LAK on r²SCAN geometries run on amorphous InGaZnO₄ cooled from the melt at 3 K/ps, In atom (bonded to 5 O; to 6 O without the defect; 2.57 Å from the defect) at an O vacancy holding two H (charge +2; as one H on metal and a hydroxyl; the missing O was bonded to 1 In, 1 Ga and 2 Zn; nearest metals Ga at 1.9 Å, Zn at 2.1 Å, Zn at 2.5 Å, In at 2.6 Å and Ga at 3.5 Å) (remark: such values missed their lab check, which had only other elements; a learned potential made the glass; includes a lasting rearrangement of the glass) finished: ¹¹⁵In nuclear quadrupole coupling constant (C_Q) = -432 MHz